[r2SCAN] cubic Cu₆LuO₈Br in No. 225: real relative permittivity (n² − k²) at 633 nm = 3.8, Im(ε) at 633 nm = 6.9
[r2SCAN+U] BiPuO4 in I41/amd: real relative permittivity (n² − k²) at 633 nm = 3.7, Im(ε) at 633 nm = 2.2